First-principles data

Fe1 Ni1 Pd2 [P4/mmm] ((001) in-plane biaxial strain of -1%) was studied in optB88-vdW+SOC, where its calculated band gap equals 0.0 eV.